Computed values

1. Ru(acac) adsorbed on Ru(0001), acac: acetylacetonate: rev-vdW-DF2 nearest-neighbor distance from adsorbate Ru to surface Ru 2.38 Å, nearest-neighbour O_ads–Ru_surf distance 2.20 Å, d_max(C-C) within the adsorbate 1.50 Å, d(Ru–O) in the adsorbate 2.00 Å, r_max(C–O), adsorbate-internal bonds 1.29 Å
2. RuF₅ adsorbed on Ru/Si-terminated CsCl-type RuSi(110): rev-vdW-DF2 (remark: some starts fell apart, so it may be short-lived) nearest-neighbor distance from adsorbate Ru to surface Ru 2.50 Å, nearest-neighbour F_ads–Si_surf distance 1.70 Å, r_max(Ru–F), adsorbate-internal bonds 2.40 Å